Calculated properties

crystal; space group; system; functional; remark; result
unsupported (101) slab of rutile GeO2 (space group P42/mnm) containing 6 cation layers; -; uncapped, biaxial strain: -2%; PBEsol on r2SCAN+rVV10 geometries; not checked against measurements; "surface energy (mean of both faces, relative to the equally strained crystal) 1.5 J/m²; energy relative to the bulk rutile (P42/mnm) phase without strain 402.4 meV per cation; energy of the equally strained crystal that it was cut from relative to the bulk rutile (P42/mnm) phase without strain 44.8 meV per cation; magnitude of the difference between its faces' vacuum levels 0.00 eV"
slab model of the orthorhombic Pca21 HfO2 (111) surface (free-standing, 5 cation layers); -; c-axis polarization, per 45 Å² cell: 1 extra Cl⁻ on the positive side, 1 extra H⁺ on the negative side; r2SCAN+rVV10; not checked against measurements; "surface energy (mean of both faces, relative to the crystal and free HCl at 0 K) 1.2 J/m²; energy relative to the bulk monoclinic (P21/c) phase and free HCl at 0 K 389.0 meV per cation; energy of the crystal that it was cut from relative to the bulk monoclinic (P21/c) phase 44.8 meV per cation; energy change from the bare film (per pair of charges put on the faces, taking up HCl, negative if favorable) -3.001 eV"
a free-standing (011) film of 8 cation layers cut from monoclinic (P21/c) Hf0.5Zr0.5O2; -; Hf and Zr in alternate planes, at +1.5% biaxial strain, bare; PBEsol on r2SCAN+rVV10 geometries; not checked against measurements; "surface energy (mean of both faces, relative to the equally strained crystal) 1.5 J/m²; energy relative to the bulk monoclinic (P21/c) phase without strain 467.9 meV per cation; energy of the equally strained crystal that it was cut from relative to the bulk monoclinic (P21/c) phase without strain 15.0 meV per cation; magnitude of the difference between its faces' vacuum levels 0.04 eV"
Ir; Fm-3m; (301) slab, unreconstructed (100) vicinal; RPBE on rescaled PBEsol geometries; not checked against measurements; surface energy 2.8 J/m²
freestanding ZrO2 membrane with (001) faces and 2 cation layers, derived from the monoclinic P21/c polymorph; -; after adsorption of 2 H2O per 27 Å² on each of the two surfaces; r2SCAN+rVV10; this method missed its lab check; "surface energy (mean of both faces, relative to the crystal and free H2O at 0 K) -0.1 J/m²; energy change from the bare film (per H2O taken up, negative if favorable) -1.746 eV"
a free-standing (10-10) film of 6 cation layers cut from wurtzite (P63mc) AlN; -; 2×1 cell, with 2 HF taken up on each face per 31 Å² cell; LDA on r2SCAN+rVV10 geometries; not checked against measurements; "surface energy (mean of both faces, relative to the crystal and free HF at 0 K) -1.3 J/m²; energy relative to the bulk wurtzite (P63mc) phase and free HF at 0 K -213.6 meV per cation; energy change from the bare film (per HF taken up, negative if favorable) -3.653 eV"
RhSi; Pnma; (100) slab, outer planes as cut: Si/Rh2/Si/Si at depths of 0.0/1.0/2.1/2.8 Å, axes: 5.6 × 3.1 × 6.4 Å; RPBE//rev-vdW-DF2; not checked against measurements; surface energy 2.2 J/m²
CuAl2; I4/mcm; (301) surface, outer planes as cut: Cu/Al/Al/Cu at depths of 0.0/0.4/0.5/0.9 Å, axes: 6.0 × 6.0 × 4.9 Å; optB88-vdW//rev-vdW-DF2; not checked against measurements; surface energy (at mid-range chemical potentials) 1.4 J/m²
isolated TiO2(100) slab of 8 cation layers cleaved from bulk anatase (I41/amd); -; clean surface; r2SCAN on r2SCAN+rVV10 geometries; not checked against measurements; "surface energy (mean of both faces) 0.8 J/m²; magnitude of the difference between its faces' vacuum levels 0.00 eV"
a free-standing (0001) film of 8 cation layers cut from α (corundum, R-3c) Al2O3; -; indexed on a 4.8 × 4.8 × 13.0 Å cell, bare; r2SCAN on r2SCAN+rVV10 geometries; not checked against measurements; "surface energy (mean of both faces) 1.9 J/m²; energy relative to the bulk α (corundum, R-3c) phase 292.4 meV per cation; magnitude of the difference between its faces' vacuum levels 0.00 eV"
(-201)-oriented freestanding β-Ga2O3 (C2/m) film 8 cation layers thick; -; pristine surface, indexed using lattice parameters 12.2, 3.0 and 5.8 Å; r2SCAN+rVV10; not checked against measurements; "surface energy (mean of both faces) 1.3 J/m²; energy relative to the bulk β (C2/m) phase 226.8 meV per cation; magnitude of the difference between its faces' vacuum levels 0.00 eV"
free-standing (10-10) film of 4 cation layers cut from hexagonal (P-3m1) La2O3; -; pristine surface, indexed using lattice parameters 3.9, 3.9 and 6.1 Å; HSE06 on r2SCAN+rVV10 geometries; "not checked against measurements; it may have no barrier to the lower form; only metastable"; "surface energy (mean of both faces) 1.3 J/m²; energy relative to the bulk hexagonal (P-3m1) phase 495.1 meV per cation; magnitude of the difference between its faces' vacuum levels 0.03 eV"
(10-10)-cut slab of B4 (wurtzite, P63mc) ZnO with 6 cationic layers and vacuum on both sides; -; 2×1 cell, with 2 × (O replaced by 2 F) on each face per 34 Å² cell; LDA on r2SCAN+rVV10 geometries; not checked against measurements; "surface energy (mean of both faces, relative to the crystal and free HF and H2O at 0 K) -0.1 J/m²; energy relative to the bulk wurtzite (P63mc) phase and free HF and H2O at 0 K -17.8 meV per cation; energy change from the bare film (per O replaced by 2 F, taking up HF and giving off H2O, negative if favorable) -1.295 eV; magnitude of the difference between its faces' vacuum levels 0.00 eV"
a free-standing (100) film of 8 cation layers cut from rock salt (Fm-3m) MgO; -; in-plane lattice relaxed, with areas as cut, bare; PBEsol on r2SCAN+rVV10 geometries; not checked against measurements; "surface energy (mean of both faces) 1.0 J/m²; energy relative to the bulk rock salt (Fm-3m) phase 136.7 meV per cation; magnitude of the difference between its faces' vacuum levels 0.00 eV"
free-standing fluorite-type CeO2 (Fm-3m) nanosheet with (110) faces and 8 cation layers; -; after adsorption of 2 H2O per 42 Å² on each of the two surfaces; LDA on r2SCAN+rVV10 geometries; the same calculation in r2SCAN+rVV10 missed its lab check; "surface energy (mean of both faces, relative to the crystal and free H2O at 0 K) 0.4 J/m²; energy change from the bare film (per H2O taken up, negative if favorable) -1.272 eV"
ScAl3; -; (111) slab, L12 structure, unreconstructed; RPBE on rescaled PBEsol geometries; not checked against measurements; surface energy 1.1 J/m²